Ag2ScF5 (space group Immm), at 6 GPa | DFT (r2SCAN) | lowest zone-center optical phonon frequency (negative if imaginary): 75.76 1/cm | ⟨ε∞⟩: 2.961 | direction-averaged n(0): 1.721
KBeAs (space group P-6m2) | DFT (PBEsol) (remark: doubtful) | εs: 9.7
ZnPbSn2Te4 (space group P2/m) | DFT (PBEsol) | lowest zone-center optical phonon frequency (negative if imaginary): -42.75 1/cm
Sc5YN6 (space group P-3m1) | DFT (LDA) | theoretical band-gap energy: 0.00 eV
BiTlF6 (space group R-3), -1.2% biaxial strain in the (10-10) plane | DFT (r2SCAN) | εs: 10.9
Ta3NbCo4Si4 (space group P-43m) | SevenNet-0 (machine-learned potential) | Hill shear modulus: 44.94 GPa | VRH Young's modulus: 125.9 GPa | highest Gamma-point phonon wavenumber of the calculated cell: 321.7 1/cm | NbCoSi–TaCoSi mixing energy (F-43m endmembers as reference): -2.722 meV/atom | Poisson's ratio (Hill): 0.400 | longitudinal sound velocity vl (polycrystalline): 5.438 km/s
GaB3N3P (space group R3m) | LAK (remark: doubtful: it includes the strain energy of another functional's geometry) | E_f: -0.47 eV atom⁻¹
wolframite-type InNbO4 | LAK (remark: doubtful: it includes the strain energy of another functional's geometry) | E_f: -2.55 eV atom⁻¹
BaCdOSe (space group P6_3mc) | DFT (PBEsol) | direction-averaged n(0): 2.388
CrCu5 (space group P4/mmm) | AM05 (remark: not the ground state; doubtful: it includes the strain energy of another functional's geometry) | E_f: 0.12 eV atom⁻¹
ScSb3Se4Te2 (space group Cm) | HSEsol+SOC | theoretical lowest direct band-gap energy E_dir: 0.865 eV
Cd2Zn2STeSe2 (space group Amm2) | DFT (PBEsol) | compression modulus: 56 GPa